DFT results

compound, symmetry, system, functional, magnetic moment per atom [μB/atom]
(110) L10 MnGa surface, -, 15.3 Å slab, DFT (PBE), 1.35
CoZnOS, "P3m1, #156", -, DFT (PBEsol), 0.75
Mg2CdPr, Fm-3m, -, SCAN, 0.65
lead chromate (PbCrO4), "Cmmm, #65", "(010) surface plane, 6.7 Å slab", DFT (PBEsol), 0.31
PtCrSb2, -, "(10-10) film, about 7 Å thick, with As for the outermost Sb", DFT-LDA, 0.77
cobalt aluminide (CoAl), "P-6m2, #187", "(11-20) surface plane, 4.1 Å slab", DFT-LDA, 0.37
β-H2NiO2, -, "two-dimensional structure, N = 4 layers", rev-vdW-DF2, 0.40
hcp Co, P63/mmc, "(0001) surface, 9.9 Å film", DFT (PBEsol), 1.64
PdNi, -, "(110) film, about 9 Å thick ({100} on the underlying cubic axes)", WC, 0.54
praseodymium(III) oxide (Pr2O3), "P-3m1, #164", -, WC, 0.80
Mn2NiZn, P4/mmm, -, DFT (PBEsol), 1.80
(100) CrCTe surface, "Pmn2_1, #31", 8.5 Å slab, DFT (PBE), 0.67